Computed values

[r²SCAN] CeNi2As2 (P4/nmm): magnetic moment = 0.00 μ_B/atom